r2SCAN+SOC predicts that CsPaP2 (R-3m, no. 166) has a spin splitting of the valence band of 0.00 meV, a linear-in-k valence-band spin-splitting parameter of 0.00 eV Å, a conduction-electron spin splitting of 0.00 meV and a spin-splitting coefficient αCB of 0.00 eV Å.

r2SCAN+SOC gives Cs2K3TlBr6 (C2/m, no. 12) a spin splitting of the valence band of 0.00 meV, a linear-in-k valence-band spin-splitting parameter of 0.00 eV Å, a conduction-electron spin splitting of 0.00 meV and a spin-splitting coefficient αCB of 0.00 eV Å.

r2SCAN+SOC predicts that Ag2HgIBr3 (Cm, no. 8) has a spin splitting of the valence band of 28 meV, a conduction-electron spin splitting of 9 meV and a spin-splitting coefficient αCB of 0.28 eV Å.

r2SCAN+SOC gives C8H8N4S (P-1, no. 2) a spin splitting of the valence band of 0.00 meV, a linear-in-k valence-band spin-splitting parameter of 0.00 eV Å, a conduction-electron spin splitting of 0.00 meV and a spin-splitting coefficient αCB of 0.00 eV Å.

r2SCAN+SOC gives Cu2SnI4 (C2/m, no. 12) a spin splitting of the valence band of 0.00 meV, a linear-in-k valence-band spin-splitting parameter of 0.00 eV Å, a conduction-electron spin splitting of 0.00 meV and a spin-splitting coefficient αCB of 0.00 eV Å.

r2SCAN+SOC gives LiBiHgF6 (P-31c) a spin splitting of the valence band of 0.00 meV, a linear-in-k valence-band spin-splitting parameter of 0.00 eV Å, a conduction-electron spin splitting of 0.00 meV and a spin-splitting coefficient αCB of 0.00 eV Å.

r2SCAN+SOC gives C10H22 (P-1, no. 2) a spin splitting of the valence band of 0.00 meV, a linear-in-k valence-band spin-splitting parameter of 0.00 eV Å, a conduction-electron spin splitting of 0.00 meV and a spin-splitting coefficient αCB of 0.00 eV Å.

r2SCAN+SOC predicts that C13H12BrCl2NO5 (P-1, no. 2) has a spin splitting of the valence band of 0.00 meV, a linear-in-k valence-band spin-splitting parameter of 0.00 eV Å, a conduction-electron spin splitting of 0.00 meV and a spin-splitting coefficient αCB of 0.00 eV Å.

r2SCAN+SOC gives RbPb2P5O15 (Pc, no. 7) a spin splitting of the valence band of 0.00 meV, a conduction-electron spin splitting of 11 meV and a spin-splitting coefficient αCB of 0.18 eV Å.

r2SCAN+SOC gives Cs3NaCu2Cl6 (P-3m1, no. 164) a spin splitting of the valence band of 0.00 meV, a linear-in-k valence-band spin-splitting parameter of 0.00 eV Å, a conduction-electron spin splitting of 0.00 meV and a spin-splitting coefficient αCB of 0.00 eV Å.

r2SCAN+SOC predicts that SrPbZn2F8 (I-4, no. 82) has a spin splitting of the valence band of 3 meV, a conduction-electron spin splitting of 0.00 meV and a spin-splitting coefficient αCB of 0.09 eV Å.

r2SCAN+SOC gives C18H32O22Y2 (P-1) a spin splitting of the valence band of 0.00 meV, a linear-in-k valence-band spin-splitting parameter of 0.00 eV Å, a conduction-electron spin splitting of 0.00 meV and a spin-splitting coefficient αCB of 0.00 eV Å.

r2SCAN+SOC gives Li2AcAlO4 (I-42m, no. 121) a spin splitting of the valence band of 0.00 meV and a conduction-electron spin splitting of 0.00 meV.

r2SCAN+SOC gives C13H18O3 (P21, no. 4) a spin splitting of the valence band of 0.00 meV and a conduction-electron spin splitting of 0.00 meV.

r2SCAN+SOC predicts that β-B6O has a spin splitting of the valence band of 0.00 meV, a linear-in-k valence-band spin-splitting parameter of 0.00 eV Å, a conduction-electron spin splitting of 0.00 meV and a spin-splitting coefficient αCB of 0.00 eV Å.

r2SCAN+SOC gives C5H10F2N2 (C2/c, no. 15) a spin splitting of the valence band of 0.00 meV, a linear-in-k valence-band spin-splitting parameter of 0.00 eV Å, a conduction-electron spin splitting of 0.00 meV and a spin-splitting coefficient αCB of 0.00 eV Å.